LiW15 [Cmmm] (middle pair) was studied in MACE-MPA-0 (machine-learned potential), where its defect–defect interaction energy (negative if attractive) equals 0.189 eV.

A (100) slab of Rb₂PdSSe [No. 36] (t_film = 7.4 Å) was studied in DFT (PBEsol), where its ionization energy equals 2.81 eV.

Within HSEsol, WPtAu [P4/nmm] is found to have a calculated bandgap of 0.00 eV.

Within DFT (r2SCAN), neutral v_Ga in ordered In₀.₅Ga₀.₅As [No. 26] (supercell of 32 atoms) is found to have an average displacement of first-nearest-neighbor atoms away from the defect site of -0.219 Å and a maximum host-atom displacement of 0.289 Å.

Sr6AsP2At3 [C2/m] was studied in DFT (r2SCAN), where its P–neighbour distance averaged over the 6 closest atoms equals 3.041 Å and its As–neighbour distance averaged over the 6 closest atoms equals 3.089 Å.

Within r2SCAN+D4+SOC, neutral v_Se (next to 3 Cd and 1 Hg) in Cd₅HgS₃Se₃ [No. 156] (48-atom cell, chemical potentials of the pure elements) (remark: doubtful: it includes the strain energy of another functional's geometry) is found to have a formation energy E_f of 2.21 eV.

Within DFT (LDA), a neutral As-on-Sb antisite in La6Sb2AsTe3 [P-1] (36-atom cell, from the pure elements) (remark: doubtful: it includes the strain energy of another functional's geometry) is found to have a formation energy E_f of -0.38 eV.

A (110) slab of cesium hexabromotungstate(IV) [No. 225] (t_film = 11.2 Å) was studied in HSE03 (remark: doubtful: it includes the strain energy of another functional's geometry), where its E_surf equals 0.02 J/m^2.